Task: estimate the PBEsol+D3(BJ) result for Sn6PbSi3 [Cm].
Answer: theoretical bandgap energy 0.00 eV

Task: estimate the r2SCAN result for CoNiSi4 [P4/mmm, tetragonal].
Answer: unit-cell parameter a 3.772 Å, c lattice constant 5.326 Å, crystal density 5.041 g/cc and average nearest-neighbor distance 2.300 Å

Task: estimate the PET-OMat-S (machine-learned potential) result for Fe2Pt3Ni3 [P4mm, tetragonal].
Answer: lowest optical-branch frequency at the BZ center (negative for an imaginary mode) 94.78 1/cm

Q: What does PBE give for ordered In0.8Ga0.2Sb [I-4m2, tetragonal]?
A: The shear modulus (VRH average) is 20.41 GPa, the aggregate Young's modulus Y (VRH) is 51.92 GPa, the C11 is 68.33 GPa, the C12 is 16.65 GPa, the C13 is 28.56 GPa and the C33 is 56.64 GPa.

Task: estimate the TPSS result for TaBi2SbO10 [P4mm, tetragonal] (under 4.5 GPa).
Answer: DOS near EF (about ±0.4 eV) 0.175 states/eV per atom

Q: What does HSE06@PBE give for SnSi3O8 [C2] (-3.6% biaxial strain in the (001) plane)?
A: The theoretical direct gap Eg,dir is 5.353 eV.

Q: What does LDA give for Ga2NP [Cm, monoclinic] (remark: doubtful: it includes the strain energy of another functional's geometry)?
A: The formation energy per atom is -0.38 eV atom⁻¹.

Task: estimate the PBE+D3(BJ) result for CaH2O2 [P-3m1] (+1.5% biaxial strain in the (0001) plane).
Answer: hole effective mass (harmonic mean over directions) 1.270 m0, E_strain 1.549 meV atom⁻¹ and ⟨σ∥⟩ (tension positive) 1.900 GPa

Task: estimate the WC result for B2 cobalt aluminide (remark: doubtful: it includes the strain energy of another functional's geometry).
Answer: formation energy per atom -0.60 eV atom⁻¹
When CoAl (Pm-3m) is measured, the formation enthalpy is -113 kJ/mol.

Task: estimate the HSE06 result for rutile titania [P4_2/mnm, tetragonal] (applied [100]–[001] shear of +4.5%).
Answer: theoretical bandgap energy 3.38 eV
Experimentally, unstrained TiO2 (rutile, P42/mnm) has a band gap of 3.03 eV.

Task: estimate the PBE result for La2MnSiO6 [P-1] (remark: not the ground state).
Answer: formation energy per atom -2.80 eV atom⁻¹

Task: estimate the PBEsol result for LiSbHf2O6 [I-42m, tetragonal] (under 2 GPa).
Answer: hole effective mass (harmonic mean over directions) 1.300 m0

Task: estimate the LDA result for Ba2CaSn3O9 [P4/mmm] (remark: doubtful: it includes the strain energy of another functional's geometry).
Answer: formation energy per atom -2.50 eV atom⁻¹

Q: What does PBE+D3(BJ) give for ZrTiSn2Te8 [P2/m] (+1.6% biaxial strain in the (100) plane)?
A: The distance from titanium to the furthest atom in its first coordination sphere is 2.792 Å and the lattice strain perpendicular to the (100) planes is -1.108 %.

Task: estimate the PBEsol result for In2SbCl [Pmn2_1, orthorhombic] (uniaxially strained by +1% along [010]).
Answer: mean atomic volume 28.9 Å³ per atom

Task: estimate the PBEsol0 result for Sc2ZnSnO6 [P-6m2, hexagonal].
Answer: theoretical bandgap energy 2.34 eV

Q: What does PET-OMat-S (machine-learned potential) give for AgMgGa2Ge2 [P3m1, trigonal]?
A: The formation energy per atom is 0.04 eV atom⁻¹.

Task: estimate the PW91 result for Ta3W4Ag [Pm, monoclinic] (remark: doubtful: it includes the strain energy of another functional's geometry).
Answer: formation energy per atom 0.15 eV atom⁻¹

Q: What does SevenNet-l3i5+D3(BJ) (machine-learned potential) give for ScIn2GaO6 [R3, rhombohedral] (uniaxially strained by -2% along [1-100])?
A: The E_strain is 2.909 meV atom⁻¹ and the uniaxial stress (+ tensile, − compressive) is -3.896 GPa.

Task: estimate the r2SCAN result for Hf2WMo3N6 [P3m1, trigonal] (uniaxially strained by +0.8% along [0001]).
Answer: mean lateral strain ε_lat -0.229 %

Task: estimate the Stillinger-Weber (force field) result for Hg3ZnSe2TeS [Pm, monoclinic] ((001)-plane biaxial strain: +1%).
Answer: mean atomic volume 27.4 Å³ per atom

Q: What does r2SCAN give for Ni3Sn-type La3Al [P63/mmc] (remark: doubtful: it includes the strain energy of another functional's geometry)?
A: The formation energy per atom is -0.27 eV atom⁻¹.

Task: estimate the PBE result for a sheet of Zr3S5Te (remark: doubtful).
Answer: E_vac − E_CBM 5.08 eV

Q: What does GFN1-xTB (tight binding) give for NbSSe [R3m] (+0.8% biaxial strain in the (0001) plane)?
A: The theoretical bandgap energy is 0.00 eV.